At the r2SCAN level, CdHg5S6 (space group P1, No. 1) shows a volume of 25 Å³/atom. According to r2SCAN, TiWC (space group P3m1, No. 156) has a density of states within about 0.2 eV of the Fermi level of 0.250 states/eV per atom and a mean Fermi velocity of 2.349 10⁵ m/s.